Simulation summary

a mean-field microkinetic model on rev-vdW-DF2 (worse than guessing on published processes) run on thermal ALD of Ru on Ru(0001) from Ru(CH2CHCHCH2)(PhEt), then O2, doses: 10 Pa for 2 s then 100 Pa for 10 s, with 5 s purges, PhEt: ethylbenzene (remark: this model missed its lab check; the precursor already loosens a ligand as it lands; the model has no sink for the precursor's carbon, so any that stays limits growth; self-limited growth) finished: net Ru gain per ALD cycle at a substrate temperature of 300 °C = 2.5 atoms/nm²